Simulation summary

amorphous La20Al20O60 (at.%), holes trapped by the film itself, mean over sites by HSE06 hybrid DFT (remark: this method failed its lab check; a learned potential made the glass) => U_eff (q = +1) -0.63 eV